Calculated properties

According to r2SCAN, Ga2NiY in Cmcm has an elastic constant (C11) of 188 GPa, an elastic constant (C12) of 74.7 GPa, an elastic constant (C13) of 101 GPa, an elastic constant (C22) of 139 GPa, an elastic constant (C23) of 43.1 GPa and an elastic constant (C33) of 172 GPa.
At the r2SCAN level, NbTi3B4 in Pm shows a nearest neighbours (B–B) of 1.82 Å, a nearest neighbours (Ti–B) of 2.35 Å and a nearest neighbours (Nb–B) of 2.38 Å.
At the r2SCAN level, Au2Pt3Ba in P6/mmm shows an interband ε2 (3 eV) of 11 and an interband ε2 (5 eV) of 5.3.
According to r2SCAN, TiGaAcO5 in C2/c has an energy above hull of 31 meV/atom, a cohesive energy of 6.28 eV/atom, a density of 6.66 g/cm³ and a formation energy with spin-orbit coupling of -3.121 eV/atom.
According to r2SCAN, Sn4IrRhMg2 in Amm2 has a bulk modulus of 101 GPa.
At the r2SCAN level, Bi3Pd13 in Amm2 shows an energy of formation of -0.18 eV/atom.
At the r2SCAN level, Ni8B2As in C2/m shows a plasma frequency of 3.67 eV, a rms Fermi velocity of 2.88 ×10⁵ m/s, a resistivity times mean free path of 11.6 ×10⁻¹⁶ Ω m², a lowest plasma frequency of 2.85 eV, a highest plasma frequency of 4.39 eV and a resistivity times mean free path along best axis of 8.65 ×10⁻¹⁶ Ω m².
According to r2SCAN, Zn6Co6Zr in Immm has a states at the Fermi level of 0.39 per eV per atom.
At the r²SCAN+rVV10 level, SnAl2Te in I-42d shows a bulk over shear modulus of 1.85, a longitudinal sound speed of 4.47 km/s, a transverse sound speed of 2.51 km/s, a mean sound speed of 2.79 km/s, a Debye temperature of 267 K and a minimum lattice thermal conductivity of 0.55 W/(m K).
At the r2SCAN level, BiZnPd6Ba2 in C2/m shows a volume of 23.4 Å³/atom.
At the r²SCAN+rVV10 level, RbUOCl4 in C2/m shows an electron mass (along b) of 17 m_e, an electron mass (at 9° from the normal to the bc plane) of 25 m_e and an electron mass (at 9° from c) of 42 m_e.
At the r2SCAN level, OsAc3Li2O9 in P-3m1 shows a volume of 12.6 Å³/atom.
According to r2SCAN, YTlNa2F8 in Pmmm has a hole mass (along c) of 2.1 m_e, a hole mass (along a) of 2.2 m_e and a hole mass (along b) of 19 m_e.
At the r2SCAN level, RhMnBaO6 in P312 shows an elastic constant (C11) of 200 GPa, an elastic constant (C12) of 101 GPa, an elastic constant (C13) of 61.1 GPa, an elastic constant (C33) of 119 GPa, an elastic constant (C44) of 35.3 GPa and an elastic constant (C15) of -16.1 GPa.
According to r2SCAN, PuBiY2O8 in Cmmm has a sizes of spin moments (with spin-orbit coupling, Pu) of 1.18 μB.
According to r2SCAN, Zn5Sr2Ge in Cmcm has a net moment of 0.05 μB/atom.
At the r2SCAN level, Cu5S4 in I-42m shows a resistivity times mean free path along worst axis of 15.2 ×10⁻¹⁶ Ω m².
According to r2SCAN, Al5NiZr in P4/mmm has a wavelength (dip in reflectance) of 460 nm and a reflectance (dip in reflectance) of 48 %.
At the r2SCAN level, Au2Ca5N4 in P4/ncc shows a hole mass (in the ab plane) of 16 m_e and a hole mass (along c) of 1.8 m_e.
According to r2SCAN, Li3Hg2Tl in P4/mmm has an energy of formation of -0.34 eV/atom.
At the r2SCAN level, CaPtZnAl2 in I4mm shows a shear modulus of 32.4 GPa, a Young's modulus of 86.0 GPa, a Poisson ratio of 0.33, a density of 6.18 g/cm³, a hydrostatic bulk modulus of 81.3 GPa and a universal anisotropy index of 0.29.
According to r2SCAN, MoV2Ge in P42/mmc has a states at the Fermi level per eV per atom of its element (V 3d) of 0.55, a states at the Fermi level per eV per atom of its element (Mo 4d) of 0.27, a states at the Fermi level per eV per atom of its element (Ge 4s) of 0.006 and a states at the Fermi level per eV per atom of its element (Ge 4p) of 0.067.
At the r2SCAN level, Zr5Ge3Si in P63/mcm shows an electrons per atom (filled shells, Zr 4d) of 3.1, a band centre from the Fermi level (filled shells, Zr 4d) of -1.95 eV, an electrons per atom (filled shells, Ge 4s) of 1.4, a band centre from the Fermi level (filled shells, Ge 4s) of -8.69 eV, an electrons per atom (filled shells, Ge 4p) of 3.0 and a band centre from the Fermi level (filled shells, Ge 4p) of -2.64 eV.
According to r²SCAN shifted to the HSE06 gap, PdTb2BaO5 in P4/mbm has a refractive index at long wavelengths of 2.15, an electronic permittivity of 4.62, a refractive index at 589 nm of 2.20, a birefringence at long wavelengths of 0.079, a birefringence at 589 nm of 0.096 and a Abbe number of 29.